Computed values

Calculations on barium indium antimonide (BaIn4Sb2) (C2/m, #12) (+2.25% shear strain between [001] and [010]) with HSE06 yield a theoretical band-gap energy of 0.00 eV.